First-principles data

formula & space group & case & method & rigidity modulus [GPa] & Young's modulus E [GPa] \\
\hline
Mn7Ru3 & P21 & - & r²SCAN & 69 & 176 \\
MoGe2 & P6222 & no spin & r²SCAN & 117 & 288 \\
GaHf$_{2}$C & #194 & - & r²SCAN & 110 & 266 \\
RbC$_{4}$O$_{4}$N$_{3}$H$_{2}$ & #2 & - & r²SCAN & 9 & 23 \\
TiGe2O6 & C2/c & - & r²SCAN & 54 & 137 \\
Pd$_{7}$Ca$_{3}$B$_{2}$ & #166 & - & r²SCAN & 48 & 126 \\
Ga$_{3}$In$_{28}$ScO$_{48}$ & #2 & - & r²SCAN & 67 & 178 \\
V$_{5}$Te$_{4}$ & #12 & - & r²SCAN & 32 & 80 \\
Rh$_{36}$Ni$_{23}$HfLa$_{12}$ & #187 & - & r²SCAN & 70 & 186 \\
FeSn$_{2}$C$_{6}$N$_{6}$ & #147 & - & r²SCAN+rVV10 & 18 & 42 \\
SnGe & F-43m & - & r²SCAN+rVV10 & 36 & 89 \\
CaFe5As3 & P21/m & - & r²SCAN & 56 & 142 \\
GaAu$_{8}$K$_{4}$ & #12 & - & r²SCAN & 16 & 45 \\
Bi$_{16}$Al$_{31}$RhSb$_{16}$ & #5 & - & r²SCAN+rVV10 & 26 & 66 \\
Sn$_{2}$Al$_{2}$Ba$_{3}$ & #71 & - & r²SCAN & 22 & 54 \\
V$_{2}$Sm$_{2}$O$_{7}$ & #227 & - & r²SCAN+U & 88 & 230 \\
GaCdSbTe & #160 & - & r²SCAN & 23 & 58 \\
CdNaSbS$_{3}$ & #15 & - & r²SCAN & 15 & 37 \\
Al$_{3}$Ni$_{2}$Th & #191 & - & r²SCAN & 84 & 209 \\
Sc$_{3}$C & #166 & - & r²SCAN & 33 & 87 \\
suolunite (Ca$_{2}$Si$_{2}$O$_{5}$(OH)$_{2}$·H$_{2}$O) & - & - & r²SCAN & 44 & 108 \\
Cd31Be8NbTe40 & P1 & - & r²SCAN+rVV10 & 16 & 43 \\
Sc4RuCu3 & Im-3m & - & r²SCAN & 47 & 123 \\
RuNbTa$_{2}$ & #225 & - & r²SCAN & 95 & 252 \\